Calculated properties

At the r2SCAN+rVV10 level, C$_{13}$H$_{13}$FN$_2$OS [P-1, no. 2] shows a C$_{11}$ of 23.5 GPa, a C$_{12}$ of 3.3 GPa, a C$_{13}$ of 4.9 GPa, a C$_{22}$ of 23.5 GPa, a C$_{23}$ of 6.3 GPa and a C$_{33}$ of 16.9 GPa.
At the r2SCAN+rVV10 level, Cs3Mg2CdCl9 [P-3m1] shows a mean atomic volume of 26.5 Å³/atom.